The etch step (*O)3Si(CF3) + HF(g) → (*O)2SiF(CF3) + *OH (HF breaking the Si-O back bond) on α-cristobalite SiO2 cut along the (101) plane and hydroxylated to 4.9 Q³ Si–OH groups per nm² (simulation cell of 1.63 nm²) was studied in r²SCAN+rVV10, where its new Si-F bond length in the product equals 1.58 Å and its new O-H bond length in the product equals 0.97 Å.